Relaxed structures from a DFT study of Ru on Si's site at the 90° Shockley partial in Si (Fd-3m)

They can include metastable forms and reference structures, such as a clean host or a free molecule. Learned potentials proposed many of the starting structures, and made any amorphous part.

The defect in the dipole's cell (RuSi575, charge -2), relaxed in r2SCAN:
576
Lattice="18.8602 -18.9094 0.0129 21.0645 18.9094 -0.0214 0 0 15.3992" pbc="T T T"
Si 19.634 -16.152 0.034
Si 21.823 -15.353 0.028
Si 15.064 -13.002 0.029
Si 21.734 -12.996 0.018
Si 17.286 -12.206 0.025
Si 23.918 -12.169 0.012
Si 10.55 -9.875 0.024
Si 17.262 -9.839 0.017
Si 23.891 -9.83 0.004
Si 12.785 -9.055 0.005
Si 19.487 -9.052 0.012
Si 19.524 -6.69 0.009
Si 8.257 -5.888 0.016
Si 15.071 -5.894 0.006
Si 21.752 -5.9 0.003
Si 28.332 -3.648 -0.003
Si 34.737 -3.562 0.044
Si 8.182 -3.514 0.004
Si 15.172 -3.528 0.003
Si 21.866 -3.54 0.001
Si 3.671 -2.761 0.03
Si 17.447 -2.752 0.001
Si 17.751 -0.402 0.009
Si 20.275 2.749 0.002
Si 7.341 2.789 0.005
Si 13.749 2.897 0.013
Si 22.53 3.535 0.007
Si 36.205 3.54 0.021
Si 15.958 3.611 0.003
Si 29.392 5.756 0.041
Si 16.017 5.948 0.004
Si 22.629 5.896 0.003
Si 31.616 6.633 0.019
Si 18.228 6.718 0
Si 24.878 6.662 0.012
Si 24.897 9.032 0.007
Si 18.242 9.066 0.005
Si 13.843 9.838 0.009
Si 27.134 9.814 0.021
Si 20.453 9.854 0
Si 13.808 12.171 0.033
Si 20.411 12.21 0.004
Si 27.102 12.193 0.008
Si 15.985 12.997 0.009
Si 22.623 12.994 0.003
Si 22.524 15.353 0.007
Si 18.054 16.153 0.015
Si 3.341 -0.401 0.095
Si 36.55 -0.404 0.064
Si 34.264 0.339 0.136
Si 1.074 0.395 0.055
Si 7.629 0.426 0.078
Si 33.989 2.713 0.055
Si 29.417 3.335 0.125
Si 30.627 -0.606 0.237
Si 13.352 0.615 0.261
Si 11.138 0.617 1.256
Si 11.72 -3.426 1.808
Si 10.582 2.869 1.759
Si 18.421 -12.988 1.947
Si 25.025 -12.96 1.923
Si 20.628 -12.198 1.941
Si 13.899 -9.859 1.937
Si 20.6 -9.84 1.934
Si 27.186 -9.817 1.899
Si 16.136 -9.057 1.943
Si 29.401 -9.086 1.917
Si 22.808 -9.039 1.931
Si 29.391 -6.766 1.919
Si 16.172 -6.681 1.942
Si 22.845 -6.688 1.926
Si 9.434 -6.645 1.936
Si 18.419 -5.902 1.934
Si 25.06 -5.9 1.912
Si 11.686 -5.826 1.873
Si 18.528 -3.538 1.935
Si 25.177 -3.548 1.907
Si 14.059 -2.7 1.907
Si 20.781 -2.748 1.922
Si 27.385 -2.741 1.925
Si 21.074 -0.398 1.906
Si 28.044 -0.433 1.923
Si 23.356 0.377 1.856
Si 37.68 0.403 1.945
Si 23.655 2.728 1.912
Si 4.074 2.759 1.942
Si 16.974 2.759 1.931
Si 19.203 3.549 1.928
Si 25.961 3.455 1.912
Si 6.226 3.607 1.909
Si 12.715 3.734 1.918
Si 26.011 5.837 1.919
Si 32.735 5.798 1.939
Si 19.302 5.906 1.925
Si 12.736 6.042 1.924
Si 21.529 6.695 1.925
Si 8.342 6.769 1.859
Si 14.949 6.752 1.927
Si 28.275 9 1.94
Si 14.946 9.083 1.934
Si 21.555 9.057 1.926
Si 23.783 9.839 1.927
Si 17.145 9.867 1.925
Si 17.096 12.213 1.927
Si 23.751 12.206 1.929
Si 19.293 13.001 1.926
Si 25.976 13.002 1.932
Si 19.186 15.352 1.926
Si 21.378 16.146 1.926
Si 21.057 18.505 1.94
Si 16.312 -16.143 1.962
Si 18.515 -15.346 1.958
Si 13.9 -12.248 1.953
Si 9.433 -9.051 1.95
Si 31.566 -5.953 1.971
Si 31.515 -3.616 1.987
Si 4.828 -3.539 1.957
Si 7.052 -2.709 1.962
Si 33.639 -2.711 1.954
Si 14.534 -0.371 2.006
Si 32.927 -0.413 2.011
Si 4.474 0.412 2.014
Si 16.753 0.404 1.955
Si 30.516 2.282 2.034
Si 32.711 3.396 1.953
Si 28.277 6.593 1.963
Si 6.788 -0.342 2.114
Ru 30.432 -0.043 2.359
Si 11.235 -0.341 3.465
Si 26.644 0.312 3.693
Si 9.471 3.685 3.695
Si 26.096 -9.052 3.831
Si 26.11 -6.721 3.838
Si 12.793 -6.634 3.829
Si 28.321 -5.993 3.84
Si 21.753 -5.899 3.847
Si 28.354 -3.68 3.828
Si 34.762 -3.553 3.849
Si 21.87 -3.544 3.839
Si 24.1 -2.757 3.825
Si 10.658 -2.649 3.756
Si 24.388 -0.411 3.788
Si 34.316 0.371 3.77
Si 20.287 2.749 3.846
Si 33.993 2.726 3.849
Si 13.69 2.785 3.823
Si 22.543 3.532 3.832
Si 15.995 5.913 3.849
Si 22.64 5.897 3.841
Si 9.453 6.011 3.76
Si 18.21 6.697 3.846
Si 24.892 6.667 3.835
Si 11.645 6.781 3.845
Si 18.232 9.05 3.844
Si 24.915 9.046 3.844
Si 11.638 9.102 3.846
Si 20.443 9.842 3.849
Si 20.403 12.2 3.848
Si 27.146 12.24 3.85
Si 15.995 13.006 3.848
Si 22.507 15.343 3.849
Si 18.078 16.16 3.847
Si 19.643 -16.145 3.882
Si 21.83 -15.342 3.878
Si 15.072 -13.004 3.872
Si 21.736 -12.989 3.866
Si 17.292 -12.207 3.871
Si 23.929 -12.188 3.857
Si 10.549 -9.883 3.871
Si 17.267 -9.843 3.863
Si 23.898 -9.843 3.851
Si 19.491 -9.055 3.858
Si 12.776 -9.034 3.853
Si 19.529 -6.695 3.853
Si 15.055 -5.869 3.864
Si 8.32 -5.809 3.868
Si 15.131 -3.491 3.868
Si 8.307 -3.392 3.859
Si 3.646 -2.768 3.872
Si 17.426 -2.74 3.86
Si 30.442 -2.676 3.879
Si 3.323 -0.406 3.881
Si 17.734 -0.391 3.913
Si 36.596 -0.395 3.853
Si 1.087 0.403 3.864
Si 13.435 0.427 3.899
Si 20.008 0.397 3.859
Si 27.055 2.646 3.857
Si 7.297 2.893 3.86
Si 29.413 3.286 3.898
Si 36.21 3.541 3.862
Si 15.907 3.559 3.85
Si 29.387 5.73 3.894
Si 31.609 6.623 3.861
Si 27.157 9.844 3.853
Si 13.846 9.857 3.857
Si 13.815 12.189 3.869
Si 22.613 12.985 3.85
Si 7.702 0.602 4.129
Si 29.885 -0.385 4.623
Si 9.907 0.607 5.128
Si 27.69 -0.58 5.566
Si 10.449 2.852 5.627
Si 27.2 -9.819 5.75
Si 11.709 -3.435 5.742
Si 27.314 -2.871 5.745
Si 23.34 0.394 5.726
Si 25.91 3.499 5.745
Si 12.663 3.587 5.75
Si 8.36 6.756 5.709
Si 16.304 -16.149 5.809
Si 18.51 -15.354 5.809
Si 18.417 -12.995 5.799
Si 25.026 -12.942 5.795
Si 13.939 -12.208 5.795
Si 20.624 -12.205 5.793
Si 13.916 -9.832 5.777
Si 20.591 -9.849 5.786
Si 9.429 -9.055 5.793
Si 22.798 -9.055 5.776
Si 16.151 -9.046 5.785
Si 29.404 -9.047 5.78
Si 9.431 -6.652 5.791
Si 16.183 -6.678 5.778
Si 22.823 -6.708 5.774
Si 29.402 -6.721 5.779
Si 18.428 -5.902 5.776
Si 25.032 -5.933 5.763
Si 31.583 -5.909 5.792
Si 11.679 -5.834 5.767
Si 4.812 -3.556 5.786
Si 25.108 -3.599 5.762
Si 31.544 -3.562 5.775
Si 18.541 -3.542 5.771
Si 33.704 -2.762 5.79
Si 7.022 -2.711 5.776
Si 14.019 -2.694 5.816
Si 20.793 -2.747 5.763
Si 21.091 -0.398 5.768
Si 33.441 -0.399 5.779
Si 4.312 0.406 5.833
Si 16.598 0.409 5.838
Si 37.72 0.403 5.764
Si 23.627 2.745 5.763
Si 4.079 2.772 5.79
Si 16.963 2.752 5.775
Si 19.2 3.541 5.767
Si 32.858 3.502 5.805
Si 6.237 3.631 5.803
Si 12.706 5.933 5.753
Si 19.301 5.902 5.769
Si 25.99 5.869 5.767
Si 32.783 5.874 5.787
Si 28.252 6.625 5.779
Si 14.916 6.71 5.77
Si 21.531 6.686 5.766
Si 21.556 9.048 5.769
Si 28.264 9.02 5.779
Si 14.93 9.054 5.774
Si 17.138 9.838 5.766
Si 23.784 9.827 5.769
Si 17.102 12.184 5.757
Si 23.746 12.194 5.77
Si 19.295 12.994 5.773
Si 25.969 12.988 5.772
Si 19.196 15.35 5.768
Si 21.389 16.147 5.777
Si 21.113 18.514 5.781
Si 6.522 -0.375 5.888
Si 14.273 -0.333 5.943
Si 30.644 2.647 5.892
Si 31.262 0.355 6.292
Si 9.81 -0.374 7.315
Si 26.72 0.338 7.533
Si 10.404 -2.682 7.6
Si 24.424 -0.403 7.634
Si 9.466 3.676 7.586
Si 9.444 6 7.635
Si 19.644 -16.148 7.734
Si 21.831 -15.347 7.729
Si 15.072 -12.997 7.726
Si 21.741 -12.989 7.718
Si 17.292 -12.202 7.725
Si 23.925 -12.159 7.711
Si 10.548 -9.87 7.723
Si 17.263 -9.836 7.716
Si 23.902 -9.817 7.703
Si 12.783 -9.054 7.703
Si 19.488 -9.05 7.711
Si 26.109 -9.033 7.676
Si 12.814 -6.668 7.678
Si 19.521 -6.689 7.707
Si 26.132 -6.692 7.685
Si 8.255 -5.887 7.714
Si 15.07 -5.894 7.705
Si 21.747 -5.899 7.699
Si 28.344 -5.919 7.702
Si 28.394 -3.573 7.702
Si 34.797 -3.623 7.687
Si 8.179 -3.513 7.704
Si 15.172 -3.527 7.701
Si 21.855 -3.54 7.697
Si 3.672 -2.763 7.728
Si 17.447 -2.752 7.697
Si 24.087 -2.75 7.68
Si 17.754 -0.402 7.703
Si 36.724 -0.404 7.712
Si 19.998 0.399 7.678
Si 34.512 0.366 7.69
Si 27.023 2.692 7.663
Si 34.017 2.705 7.737
Si 7.34 2.79 7.704
Si 20.273 2.751 7.696
Si 13.751 2.895 7.71
Si 29.338 3.427 7.73
Si 22.528 3.537 7.689
Si 36.225 3.547 7.726
Si 15.961 3.609 7.697
Si 29.36 5.821 7.716
Si 16.02 5.946 7.693
Si 22.626 5.897 7.696
Si 31.608 6.638 7.707
Si 11.649 6.745 7.672
Si 18.231 6.718 7.694
Si 24.875 6.664 7.695
Si 24.895 9.034 7.7
Si 11.644 9.068 7.673
Si 18.244 9.067 7.694
Si 20.456 9.849 7.696
Si 27.132 9.815 7.706
Si 13.843 9.853 7.693
Si 13.81 12.193 7.702
Si 20.415 12.206 7.697
Si 27.1 12.194 7.702
Si 16.014 12.953 7.685
Si 22.626 12.99 7.699
Si 22.526 15.35 7.701
Si 18.096 16.14 7.699
Si 30.607 -2.821 7.797
Si 3.352 -0.401 7.799
Si 1.094 0.398 7.761
Si 7.623 0.425 7.78
Si 13.356 0.613 7.96
Si 31.174 -0.61 8.432
Si 11.14 0.616 8.953
Si 11.721 -3.423 9.508
Si 33.346 -0.606 9.466
Si 10.583 2.867 9.457
Si 18.423 -12.989 9.647
Si 25.024 -12.962 9.622
Si 13.894 -12.258 9.648
Si 20.63 -12.198 9.641
Si 13.891 -9.865 9.636
Si 20.598 -9.842 9.632
Si 27.186 -9.822 9.596
Si 16.131 -9.063 9.642
Si 29.404 -9.098 9.61
Si 9.43 -9.043 9.648
Si 22.805 -9.042 9.629
Si 29.398 -6.78 9.608
Si 16.166 -6.686 9.641
Si 22.833 -6.691 9.623
Si 9.433 -6.638 9.635
Si 18.413 -5.905 9.633
Si 25.047 -5.909 9.61
Si 11.686 -5.823 9.572
Si 25.135 -3.557 9.607
Si 18.519 -3.54 9.634
Si 33.751 -2.903 9.642
Si 27.35 -2.788 9.626
Si 14.061 -2.698 9.607
Si 20.769 -2.749 9.62
Si 21.045 -0.396 9.612
Si 27.571 -0.427 9.555
Si 23.31 0.392 9.564
Si 23.625 2.741 9.614
Si 4.074 2.757 9.644
Si 16.978 2.761 9.629
Si 32.731 3.376 9.648
Si 25.918 3.488 9.612
Si 6.226 3.604 9.609
Si 19.207 3.55 9.627
Si 12.718 3.731 9.615
Si 32.718 5.794 9.632
Si 19.302 5.909 9.625
Si 25.991 5.865 9.621
Si 12.739 6.038 9.619
Si 14.953 6.745 9.615
Si 21.532 6.693 9.625
Si 8.342 6.765 9.556
Si 28.265 9.027 9.637
Si 14.952 9.074 9.612
Si 21.555 9.055 9.627
Si 23.784 9.836 9.628
Si 17.152 9.854 9.623
Si 17.11 12.197 9.624
Si 23.749 12.204 9.631
Si 19.304 12.991 9.625
Si 25.975 12.998 9.632
Si 19.201 15.341 9.625
Si 21.389 16.142 9.628
Si 16.325 -16.145 9.663
Si 18.524 -15.346 9.66
Si 31.593 -6.022 9.683
Si 31.577 -3.703 9.711
Si 4.824 -3.542 9.659
Si 7.049 -2.71 9.664
Si 14.541 -0.37 9.706
Si 4.467 0.409 9.725
Si 16.763 0.405 9.655
Si 37.712 0.403 9.66
Si 30.372 2.652 9.72
Si 28.251 6.632 9.653
Si 21.08 18.502 9.653
Si 6.783 -0.343 9.819
Si 29.754 0.351 9.961
Si 11.238 -0.341 11.164
Si 9.471 3.679 11.393
Si 23.887 -9.856 11.55
Si 26.085 -9.076 11.528
Si 26.085 -6.749 11.533
Si 12.793 -6.632 11.528
Si 28.3 -6.052 11.527
Si 21.744 -5.904 11.547
Si 28.315 -3.747 11.527
Si 21.847 -3.547 11.54
Si 24.072 -2.758 11.53
Si 10.658 -2.648 11.456
Si 24.3 -0.402 11.52
Si 36.568 -0.412 11.535
Si 34.27 0.334 11.469
Si 26.52 0.363 11.479
Si 13.692 2.787 11.523
Si 22.54 3.535 11.55
Si 15.909 3.561 11.549
Si 15.995 5.915 11.547
Si 22.637 5.9 11.55
Si 9.452 6.003 11.458
Si 11.645 6.769 11.541
Si 11.639 9.086 11.541
Si 19.64 -16.151 11.587
Si 21.827 -15.348 11.58
Si 15.062 -13.013 11.57
Si 21.731 -12.997 11.567
Si 17.285 -12.216 11.569
Si 23.923 -12.199 11.556
Si 10.547 -9.873 11.569
Si 17.262 -9.85 11.562
Si 19.486 -9.061 11.557
Si 12.776 -9.032 11.553
Si 19.52 -6.7 11.552
Si 15.055 -5.868 11.565
Si 8.32 -5.808 11.57
Si 34.809 -3.611 11.595
Si 15.131 -3.49 11.569
Si 8.306 -3.392 11.56
Si 30.455 -2.897 11.626
Si 3.643 -2.771 11.577
Si 17.426 -2.739 11.563
Si 3.31 -0.411 11.598
Si 17.735 -0.388 11.622
Si 1.066 0.395 11.595
Si 13.438 0.428 11.598
Si 20.01 0.398 11.578
Si 26.988 2.695 11.573
Si 33.983 2.703 11.554
Si 20.284 2.751 11.553
Si 7.297 2.888 11.559
Si 36.206 3.529 11.555
Si 29.352 5.828 11.609
Si 31.609 6.632 11.564
Si 18.211 6.698 11.55
Si 24.888 6.671 11.553
Si 24.912 9.049 11.552
Si 18.23 9.052 11.553
Si 13.861 9.801 11.551
Si 20.443 9.841 11.553
Si 27.154 9.846 11.564
Si 13.846 12.116 11.566
Si 20.4 12.199 11.557
Si 27.144 12.241 11.555
Si 16.016 12.958 11.563
Si 22.611 12.983 11.555
Si 22.503 15.342 11.558
Si 18.099 16.147 11.553
Si 29.318 3.439 11.661
Si 7.704 0.598 11.831
Si 29.856 -0.656 12.089
Si 9.91 0.606 12.827
Si 27.705 -0.629 13.225
Si 10.449 2.851 13.327
Si 27.19 -9.837 13.448
Si 11.71 -3.435 13.441
Si 27.288 -2.915 13.435
Si 8.355 6.741 13.408
Si 16.285 -16.158 13.512
Si 18.496 -15.364 13.507
Si 18.407 -13.003 13.499
Si 25.021 -12.95 13.495
Si 13.937 -12.209 13.494
Si 20.616 -12.213 13.492
Si 20.584 -9.856 13.485
Si 13.915 -9.833 13.477
Si 9.43 -9.054 13.498
Si 22.791 -9.064 13.474
Si 29.397 -9.077 13.475
Si 16.15 -9.048 13.485
Si 29.388 -6.76 13.473
Si 9.432 -6.652 13.491
Si 16.183 -6.679 13.479
Si 22.813 -6.717 13.472
Si 31.6 -6.041 13.487
Si 18.428 -5.903 13.479
Si 25.021 -5.949 13.459
Si 11.68 -5.833 13.467
Si 31.568 -3.732 13.478
Si 4.812 -3.557 13.49
Si 25.079 -3.612 13.456
Si 18.539 -3.543 13.475
Si 33.675 -2.795 13.489
Si 7.022 -2.713 13.477
Si 14.019 -2.693 13.517
Si 20.791 -2.748 13.474
Si 21.096 -0.399 13.495
Si 33.389 -0.432 13.498
Si 4.314 0.403 13.537
Si 16.596 0.413 13.543
Si 23.35 0.391 13.494
Si 37.609 0.382 13.505
Si 23.627 2.744 13.484
Si 4.077 2.768 13.492
Si 16.961 2.757 13.479
Si 19.198 3.543 13.475
Si 25.909 3.498 13.504
Si 32.852 3.505 13.506
Si 6.234 3.625 13.503
Si 12.663 3.587 13.45
Si 12.705 5.932 13.455
Si 19.299 5.903 13.474
Si 25.99 5.869 13.488
Si 32.782 5.877 13.488
Si 28.25 6.631 13.534
Si 14.918 6.701 13.476
Si 21.53 6.687 13.475
Si 14.934 9.04 13.487
Si 21.554 9.049 13.476
Si 28.264 9.025 13.498
Si 17.136 9.838 13.482
Si 23.782 9.828 13.477
Si 17.097 12.186 13.495
Si 23.745 12.195 13.476
Si 19.289 12.998 13.483
Si 25.968 12.987 13.478
Si 19.186 15.357 13.494
Si 21.38 16.147 13.489
Si 21.044 18.507 13.5
Si 6.524 -0.377 13.591
Si 14.272 -0.331 13.645
Si 31.182 0.389 13.624
Si 30.615 2.703 13.558
Si 9.814 -0.374 15.014
Si 10.406 -2.683 15.299
Si 26.911 0.268 15.341
Si 9.466 3.676 15.287
Si 9.442 5.999 15.337
Si 26.096 -9.055 15.374
Si 12.815 -6.669 15.378
Si 26.109 -6.721 15.383
Si 28.317 -5.974 15.395
Si 30.536 -2.925 15.379
Si 24.102 -2.752 15.391
Si 24.537 -0.421 15.356
Si 19.994 0.398 15.392
Si 27.092 2.644 15.375
Si 11.646 6.745 15.375
Si 11.639 9.068 15.38
